LAK on r2SCAN geometries predicts that a Zn atom (bonded to 4 O at 1.92 to 2.12 Å) in amorphous ternary oxide containing gallium and zinc in a mole ratio of 1 to 1 (defect-free quenched configuration #7) (remark: such values missed their lab check; a learned potential made the glass) has a C_Q(⁶⁷Zn) of -20.7 MHz.

r2SCAN predicts that a Zn atom (bonded to 4 O; 3.38 Å from the defect) at an O vacancy holding two H (charge +2; as one H on metal and a hydroxyl; the missing O was bonded to 1 Ga and 2 Zn; nearest metals Ga at 1.9 Å, Zn at 2.0 Å, Zn at 2.5 Å, Ga at 3.3 Å and Zn at 3.4 Å) in amorphous In-Ga-Zn oxide (In:Ga:Zn = 1:1:2) (remark: such values missed their lab check; a learned potential made the glass) has a C_Q(⁶⁷Zn) of 33.0 MHz and an asymmetry ηQ of the quadrupole coupling tensor of 0.46.

LAK on r2SCAN geometries predicts that a Zn atom (bonded to 4 O; 3.49 Å from the defect) at interstitial H (charge -1; as a hydroxyl; nearest metals Zn at 2.4 Å, Zn at 2.6 Å, Zn at 2.7 Å, Zn at 2.7 Å and Zn at 2.7 Å) in amorphous ternary oxide containing gallium and zinc in a mole ratio of 1 to 5 (remark: such values missed their lab check; a learned potential made the glass; metals trap two of the electrons, and in HSE06 such forms are almost never as stable as charge +1; includes a lasting rearrangement of the glass) has a C_Q(⁶⁷Zn) of 38.1 MHz.

HSE06 on r2SCAN geometries gives a Zn atom (bonded to 4 O; 2.50 Å from the defect) at interstitial H (charge -1; as a hydroxyl; nearest metals Zn at 2.3 Å, Zn at 2.5 Å, Zn at 2.5 Å, Zn at 2.5 Å and In at 2.8 Å) in amorphous In-Zn oxide (In:Zn = 1:5) (remark: such values missed their lab check; a learned potential made the glass; it may ionize in a larger cell; metals trap two of the electrons, and in HSE06 such forms are almost never as stable as charge +1; includes a lasting rearrangement of the glass; the sign means little, as η is near 1) a C_Q(⁶⁷Zn) of 21.8 MHz.

r2SCAN with semicore states gives a Zn atom (bonded to 5 O at 1.99 to 2.12 Å) in amorphous In-Ga-Zn oxide (In:Ga:Zn = 2:3:1) (defect-free, quenched sample 3) (remark: such values missed their lab check; a learned potential made the glass) a C_Q(⁶⁷Zn) of 21.4 MHz.

LAK on r2SCAN geometries gives a Zn atom (bonded to 4 O; 2.62 Å from the defect) at interstitial H (charge -1; as H on metal; nearest metals Zn at 1.6 Å, In at 1.9 Å, Zn at 2.1 Å, Zn at 2.6 Å and Zn at 3.2 Å) in amorphous ternary oxide containing indium and zinc in a mole ratio of 1 to 2 (remark: such values missed their lab check; a learned potential made the glass; usually not the lowest form at this charge) a C_Q(⁶⁷Zn) of 17.5 MHz.

LAK on r2SCAN geometries predicts that a Zn atom (bonded to 4 O; 3.80 Å from the defect) at an O vacancy holding one H (charge -1; as H on metal; the missing O was bonded to 1 In and 3 Zn; nearest metals Zn at 1.5 Å, Zn at 1.9 Å, In at 2.2 Å, Zn at 2.7 Å and Zn at 2.9 Å) in amorphous ternary oxide containing indium and zinc in a mole ratio of 1 to 3 (remark: such values missed their lab check; a learned potential made the glass; it may ionize in a larger cell; metals trap two of the electrons, and in HSE06 such forms are almost never as stable as charge +1) has a C_Q(⁶⁷Zn) of -15.9 MHz.

HSE06 on r2SCAN geometries predicts that a Zn atom (bonded to 4 O; 3.63 Å from the defect) at an O vacancy (charge +2; the missing O was bonded to 3 In and 1 Zn; nearest metals Zn at 2.0 Å, In at 2.2 Å, In at 2.6 Å, Zn at 2.8 Å and In at 3.2 Å) in amorphous multicomponent oxide with In, Ga and Zn cations in a mole ratio of 2:1:2 (remark: such values missed their lab check; a learned potential made the glass; the sign means little, as η is near 1) has a C_Q(⁶⁷Zn) of -21.3 MHz.

r2SCAN predicts that a Zn atom (neighbours O at 1.92, 1.95 and 1.98 Å; H at 1.77 Å; nearest metal In at 2.98 Å; 1.76 Å from the defect) at an O vacancy holding one H (charge -1; as H on metal; the missing O was bonded to 4 In; nearest metals In at 1.7 Å, In at 1.8 Å, In at 2.2 Å, In at 2.4 Å and Zn at 3.2 Å) in amorphous multicomponent oxide with In, Ga and Zn cations in a mole ratio of 5:1:3 (remark: such values missed their lab check; a learned potential made the glass; it may ionize in a larger cell; metals trap two of the electrons, and in HSE06 such forms are almost never as stable as charge +1) has a C_Q(⁶⁷Zn) of 19.2 MHz and an asymmetry ηQ of the quadrupole coupling tensor of 0.06.

HSE06 on r2SCAN geometries predicts that a Zn atom (bonded to 4 O; 3.19 Å from the defect) at an O vacancy with one H 2.3 Å away (charge -1; as H on metal; the missing O was bonded to 1 In and 2 Ga; the metals nearest to the vacant site are Ga at 1.7 Å, In at 1.7 Å, Ga at 2.2 Å, Zn at 3.2 Å and In at 3.2 Å) in amorphous multicomponent oxide with In, Ga and Zn cations in a mole ratio of 2:1:1 (remark: such values missed their lab check; a learned potential made the glass; it may ionize in a larger cell; metals trap two of the electrons, and in HSE06 such forms are almost never as stable as charge +1; the sign means little, as η is near 1) has a C_Q(⁶⁷Zn) of -27.0 MHz.

HSE06 on r2SCAN geometries predicts that a Zn atom (bonded to 5 O; 3.86 Å from the defect) at an O vacancy holding one H (charge +1; as H on metal; the missing O was bonded to 3 Ga; nearest metals Ga at 1.7 Å, Ga at 2.7 Å, Ga at 2.8 Å, Ga at 3.1 Å and Ga at 3.4 Å) in amorphous ternary oxide containing gallium and zinc in a mole ratio of 5 to 1 (remark: such values missed their lab check; a learned potential made the glass) has a C_Q(⁶⁷Zn) of -11.3 MHz.

HSE06 on r2SCAN geometries gives a Zn atom (with a share of the trapped electrons; neighbours O at 1.98, 2.01 and 2.09 Å; nearest metal Ga at 2.46 Å; 1.54 Å from the defect) at an O vacancy (charge 0; the missing O was bonded to 1 Ga and 2 Zn; nearest metals Ga at 1.5 Å, Zn at 1.5 Å, Zn at 1.9 Å, Ga at 3.0 Å and Zn at 3.3 Å) in amorphous Ga-Zn oxide (Ga:Zn = 1:2) (remark: such values missed their lab check; a learned potential made the glass) a C_Q(⁶⁷Zn) of 21.3 MHz and an asymmetry ηQ of the quadrupole coupling tensor of 0.59.

HSE06 on r2SCAN geometries gives a Zn atom (bonded to 4 O; 3.56 Å from the defect) at an O vacancy holding two H (charge 0; as two H on metals; the missing O was bonded to 2 Ga and 1 Zn; nearest metals Ga at 1.7 Å, Ga at 1.9 Å, Zn at 2.0 Å, Zn at 3.0 Å and Ga at 3.1 Å) in amorphous Ga-Zn oxide (Ga:Zn = 2:1) (remark: such values missed their lab check; a learned potential made the glass) a C_Q(⁶⁷Zn) of -23.9 MHz.

LAK on r2SCAN geometries predicts that a Zn atom (bonded to 4 O; 3.22 Å from the defect) at interstitial H (charge +1; as a hydroxyl; nearest metals Zn at 2.4 Å, Zn at 2.5 Å, Zn at 2.6 Å, Ga at 2.9 Å and Zn at 3.2 Å) in amorphous In-Ga-Zn oxide (In:Ga:Zn = 2:1:3) (remark: such values missed their lab check; a learned potential made the glass; includes a lasting rearrangement of the glass) has a C_Q(⁶⁷Zn) of 19.8 MHz.

HSE06 on r2SCAN geometries gives a Zn atom (with a share of the trapped electrons; neighbours O at 1.97, 2.03 and 2.28 Å; nearest metal Ga at 2.36 Å; 2.78 Å from the defect) at interstitial H (charge -1; as a hydroxyl; nearest metals Zn at 2.2 Å, Ga at 2.2 Å, In at 2.7 Å, Zn at 2.8 Å and Ga at 3.1 Å) in amorphous multicomponent oxide with In, Ga and Zn cations in a mole ratio of 1:2:1 (remark: such values missed their lab check; a learned potential made the glass; metals trap two of the electrons, and in HSE06 such forms are almost never as stable as charge +1) a C_Q(⁶⁷Zn) of 29.8 MHz and an asymmetry ηQ of the quadrupole coupling tensor of 0.29.

r2SCAN predicts that a Zn atom (bonded to 4 O; 3.91 Å from the defect) at an O vacancy with one H 2.9 Å away (charge -1; as H on metal; the missing O was bonded to 4 Zn; the metals nearest to the vacant site are Zn at 1.1 Å, Zn at 1.6 Å, Zn at 2.2 Å, Zn at 3.2 Å and Zn at 3.3 Å) in amorphous multicomponent oxide with In, Ga and Zn cations in a mole ratio of 1:1:4 (remark: such values missed their lab check; a learned potential made the glass; metals trap two of the electrons, and in HSE06 such forms are almost never as stable as charge +1; includes a lasting rearrangement of the glass; the sign means little, as η is near 1) has a C_Q(⁶⁷Zn) of -29.5 MHz and an asymmetry ηQ of the quadrupole coupling tensor of 0.97.